Computed values

r2SCAN+D3(BJ) predicts that SnH3Cl (space group Cmc2_1) (at 4 GPa) has a calculated E_gap of 4.7 eV. AM05 predicts that MoMgN2 (space group P6_3/mmc) has a calculated E_gap of 0.7 eV. DFT (r2SCAN) gives CuNb2CS2 (space group P3m1) (-0.5% biaxial strain in the (11-20) plane) a calculated E_gap of 0.0 eV. hybrid DFT (HSE06) gives CoCu3 (space group R-3m) a calculated E_gap of 0.0 eV. DFT (r2SCAN) predicts that NbLi3Te4 (space group P-43m) has a calculated E_gap of 1.7 eV. BLYP predicts that Ta2Mg3O8 (space group R-3m) has a calculated E_gap of 4.6 eV. HISS+SOC predicts that InSrBa2 (space group P4/mmm) has a calculated E_gap of 0.0 eV. DD-r2SCANH predicts that AgBa2O2F (space group R-3m) has a calculated E_gap of 5.1 eV. r2SCAN+rVV10 gives C2F6O3 (space group P-1) (at 1.5 GPa) a calculated E_gap of 5.5 eV. DSH predicts that ordered Hg0.25Zn0.75Te (space group Cm) has a calculated E_gap of 1.7 eV. HSE12s predicts that Ga2Ti6As (space group P-62m) has a calculated E_gap of 0.0 eV. Experimentally, unstrained CdS (zincblende, F-43m) has a band gap of 2.37 eV. hybrid DFT (HSE06) predicts that zinc-blende CdS (+3% shear strain between [110] and [001]) has a calculated E_gap of 1.8 eV. In the lab, TiO2 (I41/amd) shows a band gap of 3.23 eV (anatase). DFT (r2SCAN) predicts that anatase TiO2 (space group I4_1/amd) has a calculated E_gap of 2.5 eV. DFT (PBEsol) predicts that Zn2Rb2OSe2 (space group C2/m) has a calculated E_gap of 1.9 eV. HSE06+D3 gives CSe2 (space group Cmce) a calculated E_gap of 3.2 eV. hybrid DFT (HSE06) predicts that Ca2SrAs2 (space group P-3m1) (+2.4% biaxial strain in the (0001) plane) has a calculated E_gap of 2.0 eV.